Within PBE+D3(BJ), AlNbSb2Cl2 in P2/m is found to have an average nearest-neighbor distance at the 3-coordinate Sb site of 2.826 Å.
B4N3Sb in C2/m was studied in rVV10, where its average nearest-neighbor distance at the 3-coordinate Sb site equals 2.484 Å.
Within PBEsol, LiSbSe2 in Cm is found to have an average nearest-neighbor distance at the 3-coordinate Sb site of 2.715 Å.
Within PBE, LaSbTe3 in P21/m is found to have an average nearest-neighbor distance at the 3-coordinate Sb site of 2.824 Å.
Within PBE, ordered Si2.5Ge0.5Sb4 in Cc is found to have an average nearest-neighbor distance at the 3-coordinate Sb site of 2.680 Å.